tetragonal CoAuAgIn [I4̄m2], at 6 GPa | DFT (PBEsol) | net spin moment: 0.00 μB per atom
orthorhombic PdAu₅Ag₄ [Cmmm] | DFT (r2SCAN) | ΔHf: -0.08 eV per atom
C22H12Se2 [P1] | r2SCAN0 | calculated smallest valence-to-conduction band gap at the same k-point: 2.522 eV
tetragonal PdNiSn₂ [P4mm] | hybrid DFT (HSE06) (remark: doubtful: it includes the strain energy of another functional's geometry) | ΔHf: -0.34 eV per atom
trigonal Pd₇Au₂ [P3̄1m] | SevenNet-l3i5 (machine-learned potential) | atomic volume: 16.0 Å³ per atom
trigonal TlGaSTe [P3m1] | r2SCAN+D3(BJ) | ΔHf: -0.31 eV per atom
CO₂-III, at 4 GPa | DFT (LDA) | calculated smallest valence-to-conduction band gap at the same k-point: 7.097 eV
Ag2HgSiSe3Te [Cm] | hybrid DFT (HSE06) | d_min(Se–first shell): 2.285 Å | distance from selenium to the furthest atom in its first coordination sphere: 2.770 Å
cubic NbCu₇ [Fm3̄m] | DFT (PBEsol) | theoretical density: 8.944 g/cc | average distance from each atom to its closest neighbor: 2.604 Å | lattice constant a: 7.364 Å | avg. NN distance at the Cu site (12 neighbors): 2.604 Å
In3BAs4 [Amm2] | DFT (r2SCAN) | theoretical density: 5.543 g/cc | average distance from each atom to its closest neighbor: 2.370 Å | lattice constant a: 4.095 Å | b-axis length: 8.189 Å | lattice parameter c: 11.70 Å | average first-shell bond length around the As site: 2.402 Å
tetragonal Co₂AuSn [P4/mmm], -2% biaxial strain in the (100) plane | LDA (VWN) | net spin moment: 0.28 μB per atom
K2Ti4O9 [C2/m], +1.2% uniaxial strain along [010] | DFT (r2SCAN) | orientationally averaged effective hole mass (harmonic average): 4.790 m0 | E(ε) − E(0): 1.080 meV atom⁻¹ | applied uniaxial stress (σ > 0 for tension): 2.161 GPa